{"formula": "methyl-terminated OSG (SiCOH) with Me/Si ≈ 0.67 (Si27C18O45H54 cell)", "case": "one Cl2 molecule, at rest in the deepest energy well of a single cell, centered 2.81 Å from the closest atom of the undisturbed matrix, with a closest contact of 2.67 Å between Cl and O", "xc": "r²SCAN+rVV10", "remark": "the glass is a bond-switching model; for the intact gas, which may also react with the glass", "highest harmonic normal-mode frequency of the gas species with the glass network fixed [cm⁻¹]": 520, "guest harm. vib. freq. (2nd highest, glass fixed) [cm⁻¹]": 110, "ω_harm of the guest (3rd highest mode, fixed host) [cm⁻¹]": 100, "4th highest harmonic vibrational wavenumber of the guest in the rigid glass [cm⁻¹]": 80, "5th highest harmonic vibrational wavenumber of the guest in the rigid glass [cm⁻¹]": 60, "6th highest harmonic vibrational wavenumber of the guest in the rigid glass [cm⁻¹]": 60}
{"formula": "amorphous SiO2 structure of typical density obtained via bond-switching moves", "case": "one Ne atom, at rest in the deepest energy well of a single cell, centered 3.1 Å from the closest atom of the undisturbed matrix, with a closest contact of 3.10 Å between Ne and O", "xc": "r²SCAN+rVV10", "remark": "the glass is a bond-switching model", "highest harmonic normal-mode frequency of the gas species with the glass network fixed [cm⁻¹]": 60, "guest harm. vib. freq. (2nd highest, glass fixed) [cm⁻¹]": 50, "ω_harm of the guest (3rd highest mode, fixed host) [cm⁻¹]": 30}